Calculated properties

According to optB88-vdW//rev-vdW-DF2, the reaction Ru(C2H5)Cp(CO)2* → RuCp(CO)2* + C2H5* on Ru(0001) precovered with 10.1 O per nm² (supercell area of 1.59 nm²) (remark: the same calculation in rev-vdW-DF2 missed its lab check on clean surfaces' barriers; it binds differently on the clean surface) has a ΔETS relative to the clean surface (gas-phase reference for both) of 1.62 eV.